First-principles data

formula	functional	remark	result
Nb-doped 2H-MoSe$_{2}$ monolayer (free-standing) with Nb replacing Mo and a neighbouring adsorbed H atom	DFT-HSE06	a charge is only barely stable	stable charge state at midgap Fermi level 0.00 e; maximum stable defect charge q$_{max}$ 0.00 e; most negative stable charge state -1 e
in-layer C interstitial defect in free-standing ML 1T-PtSe$_{2}$	rev-vdW-DF2	-	stable charge state at midgap Fermi level 0.00 e
adsorbed Ti atom on suspended single-layer penta-PdS$_{2}$	dielectric-dependent range-separated hybrid r2SCAN	-	stable charge state at midgap Fermi level 0.00 e; maximum stable defect charge q$_{max}$ 0.00 e; most negative stable charge state -1 e
Ta on Mo's site in free-standing monolayer MoS2 (2H) under 2% biaxial tension	r2SCAN+rVV10	-	stable charge state at midgap Fermi level -1 e
Zr_W in free-standing monolayer 2H-WS$_{2}$	DFT-HSE06	-	stable charge state at midgap Fermi level -1 e; maximum stable defect charge q$_{max}$ 0.00 e; most negative stable charge state -2 e
an adatom of Se on free-standing monolayer PdSe2 (pentagonal)	rev-vdW-DF2	-	stable charge state at midgap Fermi level 0.00 e
single O-for-Se substitution in a freestanding 2H-WSe$_{2}$ monolayer strained in plane to ε$_{xx}$ = ε$_{yy}$ = +2%	rev-vdW-DF2	-	stable charge state at midgap Fermi level 0.00 e
N adsorbed on free-standing monolayer 1T-HfS$_{2}$	dielectric-dependent range-separated hybrid r2SCAN	a further charge may be stable	stable charge state at midgap Fermi level 0.00 e; maximum stable defect charge q$_{max}$ 1 e; most negative stable charge state -1 e